Simulation summary

Crystal & Symmetry & System & Theory & Remark & IP [eV] \\
\hline
cadmium oxide (CdO) & P6$_{3}$/m & (0001) slab, 7.4 Å film & DFT (LDA) & - & 6.10 \\
wolframite-type GaTaO4 & P2/c & (001) surface, 5.0 Å film & DFT-PBEsol & - & 7.04 \\
MgZn$_{2}$S$_{2}$Te & Imm2 & (010) slab, 10.2 Å film & rev-vdW-DF2 & - & 5.18 \\
HBiSe$_{2}$O$_{6}$ & Cmc2$_{1}$ & free-standing 2D crystal, 2 layers & HSE12 & doubtful & 6.93 \\
half-Heusler ZrPdGe & F$\bar{4}$3m & (110) slab, 4.3 Å film & LAK & - & 4.04 \\
AgInSe2 & Pna21 & (100) surface, 11.0 Å film & DFT-r2SCAN & - & 5.80 \\
CuInSTe & Cc & (010) surface, 12.4 Å film & r²SCAN+rVV10 & - & 5.03 \\
Cu$_{2}$HgGeSSe$_{3}$ & Cm & (010) slab, 16.1 Å film & DFT-r2SCAN & - & 5.43 \\
SnP2O6F2 & P-3 & sheet, 1 layer & HSE06+D3 & - & 9.93 \\
KBaSb & F$\bar{4}$3m & (110) slab, 8.6 Å film & DFT-HSE06 & - & 3.28 \\
BiSbSeTe$_{2}$ & - & free-standing 2D crystal & HSE12s & doubtful & 5.58 \\
Ca$_{2}$Ti$_{2}$SnO$_{8}$ & C2/m & (110) slab, 10.5 Å film & HSE12s & - & 7.49 \\